Simulation summary

| Formula | Case | Functional | Remark | Result |
|---|---|---|---|---|
| solid Cr(C13H14)(CO)3 (C13H14 has SMILES C=CCC1=C(C)Cc2ccccc21) | molecular crystal, space group P21/c, Z = 4 in the primitive cell | r2SCAN-D4//rev-vdW-DF2 | the same calculation in rev-vdW-DF2 missed its lab check on differences between like compounds | vibrationless sublimation energy Δ_subE at 0 K 122.5 kJ mol⁻¹; Δ_subH at 298 K (approximated by static Δ_subE − 2RT) 117.6 kJ mol⁻¹; D4 contribution to ΔE_sub (static) 67.9 kJ mol⁻¹ |
| solid Cu(C10H12NO)2 (C10H12NO has SMILES CC(C)N=c1cccccc1[O-]) | molecular crystal, space group P41212, 4 formula units per primitive cell | r2SCAN-D4//rev-vdW-DF2 | the same calculation in rev-vdW-DF2 missed its lab check on differences between like compounds | vibrationless sublimation energy Δ_subE at 0 K 146.4 kJ mol⁻¹; molar enthalpy of sublimation at T = 298 K 142.2 kJ mol⁻¹; D4 contribution to ΔE_sub (static) 95.8 kJ mol⁻¹ |
| solid Y(C14H26NO2)3 (C14H26NO2 has SMILES COCCN=C(C=C([O-])C(C)(C)C)C(C)(C)C) | hypothetical molecular crystal isostructural with its erbium counterpart, space group P21/c, 4 formula units per primitive cell | r2SCAN-D4//rev-vdW-DF2 | the same calculation in rev-vdW-DF2 missed its lab check on differences between like compounds | vibrationless sublimation energy Δ_subE at 0 K 160.0 kJ mol⁻¹; Δ_subH at 298 K (approximated by static Δ_subE − 2RT) 155.1 kJ mol⁻¹; D4 contribution to ΔE_sub (static) 125.1 kJ mol⁻¹ |
| sublimation In2(C5H10N)2(Me)4(s) → In2(C5H10N)2(Me)4(g) (C5H10N has SMILES [NH-]C1CCCC1) | molecular crystal, space group P21, hypothetical packing copied from the Al analogue | PBE0-D4//rev-vdW-DF2 | the same calculation in rev-vdW-DF2 missed its lab check on differences between like compounds; the real compound may be bridged, and far less volatile | vibrationless sublimation energy Δ_subE at 0 K 114.7 kJ mol⁻¹; molar enthalpy of sublimation at T = 298 K 109.6 kJ mol⁻¹; D4 contribution to ΔE_sub (static) 131.9 kJ mol⁻¹ |
| solid Fe(C17H23)2 (C17H23 has SMILES Cc1ccc(C)[c-]2c(C(C)C)cc(C(C)C)c12) | molecular crystal, space group P1̄, Z = 4 in the primitive cell | PBE0-D4//rev-vdW-DF2 | the same calculation in rev-vdW-DF2 missed its lab check on differences between like compounds | vibrationless sublimation energy Δ_subE at 0 K 126.4 kJ mol⁻¹; Δ_subH at 298 K (approximated by static Δ_subE − 2RT) 121.4 kJ mol⁻¹; D4 contribution to ΔE_sub (static) 154.2 kJ mol⁻¹ |
| solid CuTi2(OiPr)9Cl | molecular crystal, space group P1̄, Z = 2 in the primitive cell | r2SCAN-D4//rev-vdW-DF2 | the same calculation in rev-vdW-DF2 missed its lab check on differences between like compounds | vibrationless sublimation energy Δ_subE at 0 K 146.9 kJ mol⁻¹; Δ_subH at 298 K (approximated by static Δ_subE − 2RT) 142.0 kJ mol⁻¹; D4 contribution to ΔE_sub (static) 104.7 kJ mol⁻¹ |
| sublimation Co2(C8H17N2)4(s) → Co2(C8H17N2)4(g) (C8H17N2 has SMILES CC[N-]C(C)=NC(C)(C)C) | molecular crystal, space group P21/c, Z = 4 in the primitive cell | rev-vdW-DF2 | this method missed its lab check on differences between like compounds; this functional's sublimation energies depend on the pseudopotentials | vibrationless sublimation energy Δ_subE at 0 K 177.6 kJ mol⁻¹; Δ_subH at 298 K (approximated by static Δ_subE − 2RT) 172.6 kJ mol⁻¹; E_coh (relative to isolated molecules at the in-crystal geometry) 188.5 kJ mol⁻¹; monomer relaxation energy E(optimized) − E(crystal geometry) -10.9 kJ mol⁻¹ |
| solid Cr(C9H10O)(CO)3 (C9H10O has SMILES CC1COc2ccccc21) | molecular crystal, space group C2/c, Z = 8 in the primitive cell | rev-vdW-DF2 | this method missed its lab check on differences between like compounds; this functional's sublimation energies depend on the pseudopotentials | vibrationless sublimation energy Δ_subE at 0 K 112.6 kJ mol⁻¹; Δ_subH at 298 K (approximated by static Δ_subE − 2RT) 107.6 kJ mol⁻¹; E_coh (relative to isolated molecules at the in-crystal geometry) 115.5 kJ mol⁻¹; monomer relaxation energy E(optimized) − E(crystal geometry) -2.9 kJ mol⁻¹ |
| solid Er(C11H20N2)(C11H19N2)3 (C11H20N2 has SMILES CC(C)(C)c1cc(C(C)(C)C)[nH]n1, C11H19N2 has SMILES CC(C)(C)c1cc(C(C)(C)C)[n-]n1) | molecular crystal, space group P21/c, 4 formula units per primitive cell | r2SCAN+rVV10//rev-vdW-DF2 | the same calculation in rev-vdW-DF2 missed its lab check on differences between like compounds | vibrationless sublimation energy Δ_subE at 0 K 199.2 kJ mol⁻¹; Δ_subH at 298 K (approximated by static Δ_subE − 2RT) 194.3 kJ mol⁻¹ |